Calculated properties

| Compound | System | Theory | Remark | Reacting N···H separation at the transition state [Å] | Reacting O···H separation at the transition state [Å] |
|---|---|---|---|---|---|
| amorphous HfO2 with 6.7 OH per nm² | reaction Hf(NMe2)4 → HfC8H24N4(H)* (in which the surface's O-H bond parts, with what it took from the surface in brackets; Hf(NMe2)4 = tetrakis(dimethylamido)hafnium) at a full inhibitor layer of hexamethyldisilazane (bound by SiMe3(NHSiMe3) + H* → SiC3H9* + SiC3H11N; 2.5 per nm²), less one molecule per cell,, 1.19 nm² cell | r²SCAN+rVV10 | one patch of a glass that a learned potential made | 1.32 | 1.20 |